crystal & symmetry & system & method & remark & result \\
\hline
rock-salt CrN & Fm-3m & (001) surface, 4.1 Å film & CHGNet 0.3.0 (machine-learned potential) & not the ground state & surface energy 0.34 J m-2 \\
La$_2$Ru$_2$GeSi & P4mm, No. 99 & - & r²SCAN & - & incompressibility 71 GPa \\